Compound & Symmetry & Case & Functional & Remark & Result \\
\hline
AlN(0001) with 3/4 ML of F (1 ML = one per top-layer Al atom) & - & surface F atom (bonded to Al; 0.1 Å below the adsorbate-free surface's top heavy atom; one of 3 alike) beside reacted HBr (split into Br (on Al) and H (on F)), coverage 1.00 per nm² & r2SCAN on r2SCAN+rVV10 geometries & the slab has an unscreened polarization field; other products may be lower & initial-state Bader charge of F (no core hole) -0.86 e; net Bader charge of the core-ionized fluorine atom, core-hole charge included -0.01 e; range of initial-state F 1s core-level shifts among like atoms (max − min) 0.16 eV \\
clean m-HfO2(001) & - & F atom (bonded to 2 Hf of the surface; F-surface Hf 2.08 to 2.16 Å) of reacted hexafluorobutadiene (split into C4F4 (on Hf and O) and 2 × F (on Hf)), coverage 0.95 per nm² & r2SCAN on r2SCAN+rVV10 geometries & the surface is metastable, as it has a lower form; other products may be lower & initial-state Bader charge of F (no core hole) -0.75 e; net Bader charge of the core-ionized fluorine atom, core-hole charge included -0.02 e; adsorbate's uptake of Bader electrons in response to core ionisation (overstates the charge transfer) 0.19 \\
pristine MgO (100) facet & - & F atom (in C4F5; bonded to C; F-C 1.37 Å) of reacted hexafluorobutadiene (split into C4F5 (on Mg and O) and F (on Mg)), coverage 0.71 per nm² & r2SCAN on r2SCAN+rVV10 geometries & other products may be lower & initial-state Bader charge of F (no core hole) -0.68 e; net Bader charge of the core-ionized fluorine atom, core-hole charge included 0.05 e; adsorbate's uptake of Bader electrons in response to core ionisation (overstates the charge transfer) 0.21 \\
cubic Y2O3 & Ia-3 & F incorporated on the O sublattice neighboring Hf incorporated on the Y sublattice, charge 0, on the Y site with 6 O at 2.25 to 2.33 Å, atom: F with 4 Y at 2.28 to 2.44 Å and 5 O at 2.56 to 2.66 Å, part of the defect & r²SCAN & - & ground-state partial charge on fluorine from Bader analysis -0.86 e \\
bixbyite Sc2O3 & - & F incorporated on the O sublattice neighboring F incorporated on the O sublattice, charge -2, atom: F with 3 Sc at 2.04 to 2.19 Å, 1 F at 2.38 Å and 2 O at 2.59 to 2.64 Å, part of the defect & r²SCAN & leaves out electrons in basins with no nucleus & ground-state partial charge on fluorine from Bader analysis -0.81 e \\
baddeleyite (ZrO2) & - & F incorporated on the O sublattice neighboring Sr incorporated on the Zr sublattice, charge -1, on the O site with 3 Zr at 2.05 to 2.16 Å, atom: F with 2 Zr at 2.09 to 2.23 Å, 1 Sr at 2.31 Å and 3 O at 2.45 to 2.69 Å, part of the defect & r²SCAN & - & ground-state partial charge on fluorine from Bader analysis -0.80 e \\
W(001)/o-Hf0.5Zr0.5O2/W(001) capacitor & - & added F atom (bonded to 2 Hf at 2.17 to 2.24 Å and 1 W at 2.20 Å; 2.1 Å into the orthorhombic Hf0.5Zr0.5O2 from the electrode's outer plane that the polarization points towards) at F on O's site (2.1 Å into the orthorhombic Hf0.5Zr0.5O2 from the electrode's outer plane that the polarization points towards) in a stack & r²SCAN & one small model of the interface & ground-state atoms-in-molecules (AIM) charge on F -0.83 e; screening charge (electrons gained) on the core-hole atom in bands within roughly 1 eV of EF -0.01 \\